Crystal & Space group & System & Functional & Remark & Result \\
\hline
initially bare TiN(100), after adding 8.4 Cl per nm² & - & one impact of a neutral 50 eV Ar atom, incident along the normal, aimed at a point 0.1 Å from the highest atom, which is Cl, on a line that passes 0.10 Å from Cl 2.2 Å above the top and 0.10 Å from Ti at the top, slab at 0 K & r²SCAN molecular dynamics & not checked against measurements; an atom too slow to escape was removed all the same; one trajectory, not a mean & number of original slab bonds still broken between the remaining atoms after relaxation 8; newly formed bond count in the slab among the atoms that remain, after relaxation 8 \\
sliding vdW homobilayer of GaSe (0° twist, initial stacking AbbA BccB, final stacking AbbA CaaC) & - & under a vertical pressure of 8 GPa, sites lettered from the bottom, anions in capitals & optB86b-vdW & the same calculation in r2SCAN+rVV10 missed its lab check; sensitive to the choice of valence shells & shear domain-wall width w from the Frenkel-Kontorova (FK) model 1.75 nm \\
InGaZnO4 (R3m) with Hf on 4% of the In sites (4.9×10²⁰ cm⁻³) & - & crystal with Ga and Zn in separate layers, periodic array of neutral dopants, at the undoped r2SCAN lattice, site symmetry 3m, no spin-orbit coupling & r²SCAN & not checked against measurements; another form is close in energy, and other methods may prefer it & Fermi energy EF above the conduction-band minimum (CBM) 0.776 eV \\
β-Si3N4(0001) surface with 6.0 NH2 and 6.0 NH groups per nm² & - & C atom (in a molecule with no bond to the surface; bonded to 3 H and C; one of 4 alike) of intact adsorbed Si(OEt)4, coverage 0.67 per nm² & r²SCAN on r²SCAN+rVV10 geometries & - & Bader charge on C in the ground state 0.02 e; C Bader charge (core-hole state, incl. hole charge) -1.12 e; number of electrons gained by the adsorbate on core-hole formation from Bader analysis, which overestimates the charge transfer 0.04; full span of initial-state C 1s XPS shifts within the set of like atoms (highest − lowest) 0.39 eV \\
monoclinic HfO2 & - & nitrogen–tantalum complex (N_i–Ta_Hf), charge -3, spin 1/2, about C1 symmetry, nucleus: Hf with 7 O at 2.06 to 2.20 Å, 3.38 Å from the atom with the most spin & r²SCAN on HSE06 geometries & hardly checked against measurements for such a metal; the isotropic part lacks core polarization & ¹⁷⁷Hf Fermi contact hyperfine interaction 8.39 MHz; axial part (A∥ − A_iso)/2 of the ¹⁷⁷Hf hyperfine tensor 0.50 MHz \\
amorphous indium gallium oxide (2:1 In:Ga) with one O replaced by Cl & - & mean over sites & HISS + transition-state theory with r²SCAN prefactors & a learned potential made the glass; not checked against measurements; a lower hop is often missed; one hop doesn't show how mobile it is & log10 of the lowest-barrier Cl jump rate, s⁻¹, charge state +1, T = 100 °C -10.7; log10 of the lowest-barrier Cl jump rate, s⁻¹, charge state +1, T = 250 °C -4.0; log10 of the lowest-barrier Cl jump rate, s⁻¹, charge state +1, T = 400 °C -0.2 \\
CH3O adsorbed on the (10-15) face of ruthenium already covered with 1.8 cyclopentadienyl ligands per square nanometer & - & 1.69 nm² cell & rev-vdW-DF2 & this method missed its lab check on clean surfaces & formation energy w.r.t. CH4(g) + H2O(g) + H2(g) 0.08 eV \\
rupture of the silicon–carbon bond of the low-k organosilicate model compound Si(OH)3-CH3 by HF in an aqueous medium & - & 2 further explicit waters, etchant at 1 mol/L, associative path & ωB97M-V/C-PCM//B3LYP-D4 & this method missed its lab check & ΔG‡(25 °C, largest rise from reactants or any earlier minimum) 172.3 kJ/mol; log₁₀(k_TST/s⁻¹) per bond (25 °C, [etchant] = 1 M) -17.4 \\
amorphous SiO2 with a surface OH density of 4.1 nm⁻² & - & band of the antisymmetric Si-C stretch of CH3 bonded to Si (mixed with the rock of CH3 bonded to Si; motion of the slab's own bonds; 2 modes per cell) at the reacting site after the step O-H* + SiMe3Cl → O-SiMe3* + HCl, 1.5 nm² cell & rev-vdW-DF2 & such values missed their lab check in r2SCAN+rVV10; one small patch, and a learned potential made the glass; the product may have lower forms; less sure, as it couples to atoms that were held & intensity-weighted mean harmonic frequency 671 cm-1 \\
clean Ag(111) single-crystal surface & - & ordered monolayer of C6H6O (R-OH → RO* + ½ H2, R = phenyl) & BEEF-vdW on rev-vdW-DF2 geometries & this kind of calculation missed its lab check & optimal packing density among 3.47, 3.97 and 4.63 (lowest energy per molecule) 4.63 molecules/nm² \\
In-Ga-O in the amorphous phase (In:Ga at. ratio 1:5) & - & O atom (bonded to 1 In and 2 Ga; 3.69 Å from the defect) at an O vacancy (charge +2; the missing O was bonded to 4 Ga; nearest metals Ga at 2.1 Å, Ga at 2.3 Å, Ga at 2.4 Å, Ga at 2.7 Å and Ga at 3.1 Å) & HSE06 on r²SCAN geometries & such values missed their lab check; a learned potential made the glass; includes a lasting rearrangement of the glass & ¹⁷O quadrupolar coupling constant C_Q 6.17 MHz \\
OH⁻ attack, with N(CH3)4⁺, on the Si-Si bond of Si(OH)F-Si in water, at an edge site of a ten-atom Si cluster capped with H that models a Si(100) surface & - & 3 further explicit waters, etchant at 1 mol/L, its parts already together, associative path & ωB97M-V/SMD//B3LYP-D4 & this method missed its lab check & Gibbs energy ΔG of the post-reactive complex relative to the reactants at infinite separation (25 °C) -124.3 kJ/mol \\
Ga-Zn-O in the amorphous phase (Ga:Zn at. ratio 2:1) & - & O atom (bonded to 2 Ga and 1 Zn; 2.87 Å from the defect) at interstitial H (charge -1; as H on metal; nearest metals Zn at 1.6 Å, Ga at 1.9 Å, Ga at 2.9 Å, Ga at 2.9 Å and Ga at 3.0 Å) & r²SCAN & such values missed their lab check; a learned potential made the glass; usually not the lowest form at this charge & ¹⁷O quadrupolar coupling constant C_Q 4.85 MHz; electric field gradient asymmetry parameter 0.58 \\
ordered Hf0.5Zr0.5O2 & Pc & gallium–aluminum complex (Ga_Hf–Al_Zr), polar orthorhombic phase, Hf and Zr in alternate (001) planes, charge -1, spin 1/2, about C1 symmetry, nucleus: O with 2 Zr at 2.01 to 2.24 Å and 1 Hf at 2.13 Å, 2.63 Å from the atom with the most spin & DD-PBE0 on HSE06 geometries & this charge is never the stable one & ¹⁷O A_iso -11.5 MHz; A_dip(¹⁷O) (A∥ = A_iso + 2A_dip) -10.5 MHz; ¹⁷O CQ 1.62 MHz; spin density integrated over the atom's Voronoi cell 0.059 electrons \\
bare (001) surface of C54-TiSi2 & - & surface Ti atom (bonded to H and 8 Si, and to C of the adsorbate; level with the adsorbate-free surface's top heavy atom; one of 2 alike) beside intact adsorbed Ta(NMe2)5, coverage 0.64 per nm² & r²SCAN ΔSCF on r²SCAN+rVV10 geometries & its lab check passed, but had no case like this; the thin slab distorts; the surface is metastable, as it has a lower form; its calibration, in a metal, may not carry over; at best metastable, as a reacted form is lower & Ti 2p3/2 core-level binding energy relative to EF (calibrated against one experimental peak) 453.82 eV \\
non-crystalline InGaZnO4 formed by cooling at 270 kelvin per picosecond & - & O atom (of a hydroxyl; neighbours Ga at 1.85 Å (which has 4 O), Zn at 2.00 Å (4 O); H at 0.974 Å; 0.97 Å from the defect) at interstitial H (charge +1; as a hydroxyl; nearest metals Ga at 2.4 Å, Zn at 2.5 Å, Ga at 3.2 Å, Ga at 3.3 Å and In at 3.4 Å), 1 eV broadening, energy scale calibrated to ZnO's measured peak & LAK with a full core hole on r²SCAN geometries & such values missed their lab check; a learned potential made the glass & O K-edge absorption onset at a cross section of 0.25 Mb 534.00 eV; O K-edge absorption centroid position in the 528–548 eV window 539.45 eV; E_peak (O K-edge XAS, peak 1 of 2) 536.5 eV; absorption peak position E_peak at the O K edge (peak 2 of 2) 543.2 eV \\